Computed values

Crystal; Symmetry; System; Method; Remark; Result; experiment
Cs2SnCl4Br2; I4/mmm; neutral Cl interstitial, 36-atom cell, from the pure elements; r2SCAN meta-GGA; -; defect formation energy 1.3 eV; -
(11-20) BaPd2Au surface; R-3m, #166; 4.6 Å slab; HSE06 hybrid DFT; -; calculated band gap 0.0 eV; -
Hf8Zr3TiN4; C2/m, #12; -; PET-MAD-S 1.6 (machine-learned potential); -; "transverse speed of sound in a polycrystal 2.471 km/s; elastic Debye temperature 317.7 K"; -
(10-10) ScTi3In3 surface; P63/m, #176; 14.2 Å slab; DFT (PBEsol); -; calculated band gap 0.0 eV; -
SnSi6C2Ge5; P1; Sb substituting for Ge (site 1 of 5), 1 in 10; HSEsol; -; density of states within about 0.4 eV of the Fermi level 0.103 states/eV per atom; -
Mg3Y4Ir; P4/mmm; neutral Y-on-Ir antisite, 32-atom cell; HSE06 hybrid DFT; -; density of states within about 0.4 eV of the Fermi level 0.685 states/eV per atom; -
ordered In0.625Al0.375Sb; Cm, #8; neutral In vacancy (site 1 of 5), simulation box of 48 atoms; B3LYP; doubtful: the run may have ended in a false, metastable or unconverged electronic or spin state; "calculated gap between filled and empty levels 0.000 eV; net spin moment of the cell 0.000 μB; largest spin moment on one atom 0.100 μB"; -
ordered In3Se1.5S2.5; R3m, #160; Cd on the In site (next to 4 S), site fraction 1/12; HSE06 hybrid DFT; doubtful: the cells may differ in a second way, such as a distortion that only some of them made, so their differences needn't come from the stated change; substitution energy -1.3 eV; -
TiCoGe; Pnma, #62; -; r2SCAN meta-GGA; -; "density 7.312 g/cm³; mean distance to the nearest neighbour 2.437 Å; lattice constant a 6.204 Å; lattice constant b 3.779 Å; lattice constant c 6.953 Å; mean distance from Ti to its 16 nearest neighbours 2.916 Å"; -
(001) La3FeC3 surface; Cmcm, #63; 8.2 Å slab; HSE12s; doubtful; work function 3.0 eV; -
SrAuP; P-6m2, #187; -; DFT-LDA; doubtful: it includes the strain energy of another functional's geometry; energy of formation -1.0 eV/atom; -
Hf6CuZn5; C2/m, #12; -; r2SCAN+SOC; -; density of states within about 0.4 eV of the Fermi level 0.642 states/eV per atom; -
MgCu3Zn9; P-1; neutral Zn vacancy (12-fold site), 26-atom cell, from the pure elements; r2SCAN+D3(BJ); -; defect formation energy 0.8 eV; -
chalcopyrite ZnSiAs2; -; -; evGW0@PBEsol; -; "calculated widest gap near the Fermi level 1.305 eV; calculated gap between filled and empty levels 1.305 eV"; band gap = 1.7 eV (chalcopyrite, 300 K, direct)
Fe5Pt4Pd; P4/mmm, #123; -; r2SCAN meta-GGA; without LO-TO splitting; top optical phonon 259 cm-1; -
24R-SiC; R3m, #160; Ge on the C site (site 3 of 8), Ge doping level: 3.12%; r2SCAN meta-GGA; -; "lattice constant a 3.105 Å; lattice constant c 60.96 Å; mean distance from the doped site to its 4 nearest neighbours 2.139 Å; change in volume per atom 2.633 %"; -
CaScCuS2Te; Cmcm, #63; neutral Te-on-S antisite defect, simulation box of 36 atoms; HSE12; -; "calculated widest gap near the Fermi level 1.083 eV; calculated gap between filled and empty levels 1.083 eV"; -
(100) YB2C surface; Pbam, #55; 6.7 Å slab; MS-B86bl; -; work function 2.9 eV; -
Au4AgZn2Al; R-3m; -; DFT (PBEsol); -; density of states within about 0.4 eV of the Fermi level 0.267 states/eV per atom; -
(010) CoNi2Se4 surface; C2/m, #12; 3.6 Å slab; DFT (PBEsol); -; surface energy 0.5 J/m2; -
In2Al3P4Sb; Cm, #8; -; r2SCAN+SOC; -; mean electron mass 0.34 m_e; -
(001) ordered Mg0.2Cd0.8O surface; I4/mmm, #139; 11.5 Å slab; DFT (PBEsol); -; surface energy 0.6 J/m2; -
(001) AlBiS2 surface; P2/c, #13; 11.8 Å slab; r2SCAN+SOC; -; work function 4.6 eV; -
Ga2SSeTe; Cc; (010) surface, 13.7 Å film; MACE-MPA-0+D3(BJ) (machine-learned potential); -; surface energy 0.7 J/m2; -